First-principles data

| Crystal | Symmetry | Functional | Incompressibility [GPa] |
|---|---|---|---|
| Tl₂CuAs | #160 | r2SCAN | 23 |
| ordered CdTe₀.₂Se₀.₈ | #119 | r2SCAN | 49 |
| MnCd₂MgTe₄ | #25 | r2SCAN | 39 |
| MnPrO₄ | #14 | r2SCAN | 111 |
| Nb₅Se₈ | #12 | PBEsol | 60 |
| beta-hafnium oxide phosphate | - | r2SCAN | 169 |
| AgBrF₅ | #2 | r2SCAN+D4 | 19 |
| Al₂SrTe₄ | #125 | r2SCAN+rVV10 | 29 |
| MnMgGeO₄ | #62 | r2SCAN+U | 121 |
| MoTi₄Te₄ | #87 | PBEsol | 78 |
| Sb₃AsTe₆ | #160 | r2SCAN | 22 |
| Ga₂RuLa | #62 | r2SCAN+rVV10 | 108 |
| CdAl4Sb4Te | R3m | r2SCAN | 52 |
| InScTe₃ | #36 | r2SCAN | 19 |
| Mn6Co5Ga | Cmmm | r2SCAN | 151 |
| TaSe₃ (tantalum triselenide) | #11 | r2SCAN+D4 | 44 |
| V₈In₇NiO₃₂ | #12 | r2SCAN | 88 |
| KAu3In4 | Pnma | r2SCAN | 40 |
| VCr2AlB4 | Pmmm | PBEsol | 260 |
| In₂Mn₃F₈ | #12 | r2SCAN+U+rVV10 | 20 |
| Fe3Ir | Fm-3m | r2SCAN | 222 |
| Y₂OBr₂ | #164 | r2SCAN+rVV10 | 43 |
| Ga₃Ti₂ | #83 | r2SCAN | 119 |
| La₂(SO₄)₃ (lanthanum sulfate) | #167 | r2SCAN | 36 |